Calculated properties

LiMg15Al2Te18 [P-1] | DFT-r2SCAN | elastic shear modulus 12 GPa | Young's modulus E 32 GPa
Cd1 Cu1 Li1 Se4 Si1 [I-4] | r²SCAN+rVV10 | crystallographic density Dx 4.75 g/cc | energy above the convex hull of competing phases 6 meV atom⁻¹ | cohesive energy (E_coh) 3.54 eV per atom
LaTi3TaN5 [Pmmn], (001) surface | DFT-PBEsol | surface energy per unit area 1.1 J m⁻²
NaSr4O4F [I4/m] | DFT-PBEsol | net spin moment 0.0 μB per atom